DFT results

[PET-OMat-S (machine-learned potential)] Pt3 Rh1 Si4 Zr2 in P-4m2, #115, neutral vacant silicon site (site 3 of 3), 40-atom cell, from the pure elements: formation energy = 2.92 eV
[r²SCAN+D3(BJ)-ATM] C3 Nb2 Y2 in P-1, #2, neutral yttrium antisite on the niobium site, 35-atom cell, from the pure elements (remark: doubtful: it includes the strain energy of another functional's geometry): formation energy = 0.82 eV
[LDA] Bi1 Mn1 Na1 in P4/nmm, #129, neutral manganese interstitial, 24-atom cell, from the pure elements (remark: doubtful: it includes the strain energy of another functional's geometry): formation energy = 1.83 eV
[HSE06] WMo2Ge3Si3 in Cm, neutral Ge vacancy (next to 3 Mo, 5 Si and 2 W), 27-atom cell, from the pure elements (remark: doubtful: it includes the strain energy of another functional's geometry): formation energy = 3.09 eV
[r²SCAN+SOC] Nb3 Pd1 in Pm-3n, #223, neutral vacant niobium site, 32-atom cell, Nb-rich (remark: doubtful: it includes the strain energy of another functional's geometry): formation energy = 2.47 eV
[r²SCAN] ordered PtS0.25Se1.5Te0.25 in Cm, #8, neutral vacant selenium site (site 4 of 6), 24-atom cell, from the pure elements (remark: doubtful: it includes the strain energy of another functional's geometry): formation energy = 1.65 eV
[PET-OMat-S (machine-learned potential)] Ag1 In5 S4 Se4 in P-42m, #111, neutral vacant indium site (next to 4 S), 28-atom cell, from the pure elements: formation energy = 3.73 eV
[LDA] ordered Rb0.8K0.2F in Immm, #71, neutral potassium interstitial, 30-atom cell, from the pure elements (remark: doubtful: it includes the strain energy of another functional's geometry): formation energy = 1.87 eV
[PBEsol] Ta3Ru in Fm-3m, neutral Ta vacancy (next to 4 Ru and 4 Ta), 32-atom cell, Ru-rich: formation energy = 3.80 eV
[PET-OMat-S (machine-learned potential)] Mg3HgZn2Te6 in P3m1, neutral Mg-on-Te antisite (site 4 of 6), 36-atom cell, from the pure elements: formation energy = 4.31 eV
[PBEsol] Cs2 Mn3 Se4 in Ibam, #72, neutral vacant selenium site, 36-atom cell, from the pure elements (remark: not the ground state; doubtful: it relaxed to a cell whose proportions differ from the given one's by over 8%): formation energy = 3.29 eV
[r²SCAN] ScAuAl in P-62c, neutral Al vacancy, 36-atom cell, from the pure elements (remark: doubtful: it includes the strain energy of another functional's geometry): formation energy = 2.02 eV
[PBEsol] Au1 Ba1 Mg1 in P31m, #157, neutral magnesium interstitial, 27-atom cell, from the pure elements: formation energy = 1.62 eV
[r²SCAN+SOC] Bi1 Ga3 Pt4 Sr2 in C222, #21, neutral bismuth antisite on the gallium site (5-fold site), 30-atom cell, from the pure elements (remark: doubtful: it includes the strain energy of another functional's geometry): formation energy = 1.18 eV
[HSE06] Ga5 In1 Sr5 in P-6m2, #187, neutral strontium interstitial, 33-atom cell, from the pure elements (remark: doubtful: it includes the strain energy of another functional's geometry): formation energy = 2.89 eV
[r²SCAN] HfGe3Si2N8 in R3m, neutral N vacancy (next to 3 Ge and 1 Si), 28-atom cell, from the pure elements: formation energy = 3.95 eV
[r²SCAN+rVV10] Cu1 Nb3 in P4/nmm, #129, neutral oxygen in an interstitial position, 32-atom cell, Cu-rich: formation energy = -3.30 eV
[AM05] Al1 Cd3 In1 O6 in R3m, #160, neutral vacant cadmium site (site 3 of 3), 33-atom cell, from the pure elements (remark: doubtful: it includes the strain energy of another functional's geometry): formation energy = 5.09 eV
[PBEsol] Mg1 O6 W1 Zn2 in R3, #146, neutral vacant tungsten site, 40-atom cell, from the pure elements: formation energy = 16.93 eV
[PBEsol] Ba3ZrTa2O9 in P4/mmm, neutral Ba vacancy (site 1 of 2), 30-atom cell, from the pure elements: formation energy = 2.36 eV
[r²SCAN+SOC] CaMg2Rh in Pnma, neutral Rh vacancy, 32-atom cell, from the pure elements (remark: doubtful: it includes the strain energy of another functional's geometry): formation energy = 1.71 eV
[PET-OMAD-S (machine-learned potential)] Sn3PtS7Te in R3m, neutral S vacancy (site 2 of 3), 24-atom cell, from the pure elements: formation energy = 1.41 eV
[r²SCAN] Ba1 Cu2 Ga1 Se4 in I-42m, #121, neutral gallium antisite on the copper site, 32-atom cell, from the pure elements: formation energy = -1.02 eV
[PBEsol] Ag1 Cl2 K5 O2 in Cmmm, #65, neutral vacant potassium site (13-fold site), 30-atom cell, from the pure elements: formation energy = 2.36 eV
[BEEF-vdW] Co1 Fe3 Ni3 Pt1 in Fmmm, #69, neutral vacant platinum site, 32-atom cell, from the pure elements (remark: doubtful: it includes the strain energy of another functional's geometry): formation energy = 1.61 eV
[LDA] Al2 B5 N7 in Cm, #8, neutral vacant nitrogen site (site 4 of 4), 42-atom cell, from the pure elements (remark: doubtful: it includes the strain energy of another functional's geometry): formation energy = 8.19 eV
[PBEsol] ordered Cs0.25Rb0.25K0.5Cl in P2/m, #10, neutral rubidium antisite on the cesium site, 32-atom cell, from the pure elements: formation energy = 0.02 eV
[PBEsol] S8 Ti2 V1 Zr1 in P-1, #2, neutral vacant sulfur site (site 3 of 4), 36-atom cell, from the pure elements: formation energy = 2.19 eV
[r²SCAN] Pt8Te in I4/mmm, neutral Pt vacancy (next to 11 Pt and 1 Te), 27-atom cell, Pt-rich: formation energy = 0.47 eV
[rVV10] TaWV2S8 in P-6m2, neutral S vacancy (site 4 of 4), 36-atom cell, from the pure elements: formation energy = 3.38 eV
[HSE06] rock-salt InAs in Fm-3m, neutral Fe interstitial, 32-atom cell, In-rich (remark: doubtful: it includes the strain energy of another functional's geometry): formation energy = -0.78 eV
[PBEsol] Mg6InGa5 in C2/m, neutral Ga interstitial, 24-atom cell, from the pure elements: formation energy = 0.88 eV